Task: estimate the rev-vdW-DF2 result for the reaction Al(CH3CH(CH2)CH3)2(N(CH3)2)* → Al(CH3CH(CH2)CH3)(N(CH3)2)* + CH3CH(CH2)CH3* on Al-terminated Al3Ti(110) (remark: this method missed its lab check).
Answer: activation barrier relative to the adsorbed reactant 0.07 eV and transition-state energy referenced to the vapour-phase reactant -1.80 eV

Q: What does LAK on r2SCAN geometries give for an In atom (bonded to 5 O; to 6 O without the defect; 3.69 Å from the defect) at interstitial H (charge -1; as a hydroxyl; nearest metals Zn at 2.6 Å, Ga at 2.6 Å, In at 2.8 Å, Ga at 2.9 Å and Zn at 3.3 Å) in amorphous oxide with a metal composition of In:Ga:Zn = 3:2:1 (remark: such values missed their lab check, which had only other elements; a learned potential made the glass; metals trap two of the electrons, and in HSE06 such forms are almost never as stable as charge +1; includes a lasting rearrangement of the glass)?
A: The nuclear quadrupole interaction constant C_Q(¹¹⁵In) is 338 MHz.

Q: What does r2SCAN+rVV10 give for a freestanding (0001)-oriented α-Al₂O₃ (corundum structure, R-3c) film 8 cation layers thick (planes indexed using lattice constants 4.8, 4.8, 13.0 Å, after adsorption of 1 H₂O on each face of the 20 Å² cell) (remark: not checked against measurements)?
A: The avg. bond length of surface O (CN = 3) is 1.80 Å, the Bader partial charge averaged over surface oxygen atoms bridging 3 cations is -1.66 e, the average bond length of surface OH bonded to 1 metal atom is 1.70 Å, the average Bader charge of surface OH bonded to 1 cation is -0.82 e, the mean metal–ligand bond length of surface OH species attached to 3 metal centres is 1.95 Å and the average Bader charge on surface OH groups coordinated to 3 metal atoms is -0.87 e.

Q: What does r2SCAN-D4/SMD//B3LYP-D4 give for the aqueous cleavage of the Si-O bond of Si(CH3)-O at a corner of the cage Si4O6, whose other corners bear H (a cluster model of a low-k organosilicate) by OH⁻ (3 additional explicit waters, etchant concentration 1 mol/L, direct mechanism with no adduct formation, alternative to the lowest-energy path located) (remark: this method missed its lab check)?
A: The overall free-energy barrier ΔG‡ (25 °C, largest climb from the reactants or any earlier minimum) is 67.6 kJ mol⁻¹.